Computed values

At the SCAN level, ReW2O9 (P-3m1) (-3% uniaxial strain parallel to [11-20]) shows a DOS near EF (about ±0.4 eV) of 0.140 states/eV per atom, an E_strain of 9.692 meV per atom and an axial stress under uniaxial loading (tensile positive) of -7.394 GPa.